DFT results

Q: What does DFT (LDA) give for 4H-SnS₂ (remark: doubtful)?
A: The direction-averaged optical dielectric constant is 8.272.
Experimentally, SnS2 (P-3m1) has an electronic permittivity of 7.6 (in the basal plane, infrared reflectivity).

Q: What does DFT (r2SCAN) give for rocksalt CaTe [Fm3̄m, no. 225]?
A: The direction-averaged optical dielectric constant is 5.881, the directionally averaged long-wavelength refractive index is 2.425 and the Δn (ne − no) is 0.000.